When CuTiN₂ (Pnma) is calculated with PBEsol, the mean density of states in a window of roughly ±0.4 eV centred on EF is 0.275 states/eV per atom.
When PdSiTe (Pca2₁) (+1% biaxial strain in the (100) plane) is calculated with r²SCAN (remark: doubtful: the average over energy may be far from the value at the Fermi level itself, and can even change the other way), the mean density of states in a window of roughly ±0.4 eV centred on EF is 0.185 states/eV per atom.
We ran r²SCAN on Ca₄Au₂O (P2₁/m) and found that its mean density of states in a window of roughly ±0.4 eV centred on EF is 0.427 states/eV per atom.
When CuGa₄MnSe₈ (R3m) (+1.5% biaxial strain in the (0001) plane) is calculated with PBEsol, the mean density of states in a window of roughly ±0.4 eV centred on EF is 0.290 states/eV per atom, the spin polarization ratio near the Fermi energy is -5.96 %, the largest on-site spin moment is 3.427 μB, the energy relative to the unstrained structure is 3.741 meV atom⁻¹ and the mean in-plane stress σ∥ (positive = tensile) is 1.964 GPa.
When Mn₂Pd₃Ag₄Au₂ (C2/m) (spins ferromagnetic) is calculated with r²SCAN, the mean density of states in a window of roughly ±0.4 eV centred on EF is 0.334 states/eV per atom, the spin polarization ratio near the Fermi energy is -17.73 % and the largest on-site spin moment is 4.379 μB.
When NbW3S2Se6 (P-6m2) is calculated with v2-sregTM, the mean density of states in a window of roughly ±0.4 eV centred on EF is 0.198 states/eV per atom.
When LaSc3Co4Ge2Si2 (I4mm) (-1% biaxial strain in the (001) plane) is calculated with HSE06, the mean density of states in a window of roughly ±0.4 eV centred on EF is 0.272 states/eV per atom.
When LaMn₂GeSi (I4mm) (spins alternating (100) planes) is calculated with PBEsol, the mean density of states in a window of roughly ±0.4 eV centred on EF is 0.798 states/eV per atom, the largest on-site spin moment is 2.623 μB and the energy relative to the FM-initialized state is 49.91 meV per Mn atom.